Simulation summary

Within LDA, the (110) surface of MgHfPtZn in F-43m (9.1 Å film) is found to have a calculated band gap of 0.00 eV.

ScMo2Al4 in I4/mmm was studied in HSE06, where its calculated band gap equals 0.00 eV.

the ScRu2CoGa4(11-20) surface in R-3m (8.5 Å thick film) was studied in r2SCAN+rVV10, where its density of states within about 0.2 eV of the Fermi level equals 0.662 states/eV per atom.

Within PBEsol, a neutral Hf vacancy (site 2 of 2) in Hf5TiN6 in R32 (48-atom cell) is found to have a density of states within about 0.4 eV of the Fermi level of 0.282 states/eV per atom.

Within HISS, Nb3Au in P4/mmm is found to have a calculated band gap of 0.00 eV. As measured, Nb3Au (phase not stated) has a band gap of 0 eV (a metal, no gap).

Within r2SCAN-L, neutral carbon at an interstitial site (C_{i}) in AuAl7 in Fm-3m (64-atom simulation cell, Au-rich chemical potentials) (remark: doubtful: it includes the strain energy of another functional's geometry) is found to have a formation energy of 0.94 eV.

Within r²SCAN, the Mg5Bi(10-10) surface in R32 (9.6 Å thick film) is found to have a mean distance to the nearest neighbour of 3.047 Å, a distance between the film's outermost nuclei of 8.105 Å and a shortest distance between two atoms of 2.998 Å.

Within SevenNet-0 (machine-learned potential), a neutral calcium-site vacancy (V_{Ca}) in CaFeB in P4/nmm (24-atom supercell, referenced to the pure elements) is found to have a formation energy of 1.83 eV.

Within HSE06, a potassium-on-barium substitution (K_{Ba}) in ordered Ba0.5Sr0.5 in P63/mmc (1 of 18 replaced) is found to have a substitution energy of 0.33 eV.

Within HISS, a nanosheet of TiSn4Se10 in C2/m (2-layer) is found to have a calculated band gap of 1.04 eV.

Within PBEsol, Zr2Pd3NiAl2 in P3m1 is found to have a lowest optical phonon at the zone centre (negative if imaginary) of 89.91 cm⁻¹.

Within r2SCAN+D3(BJ), InGaAl2Se6 in Cm is found to have a formation energy of -0.79 eV per atom.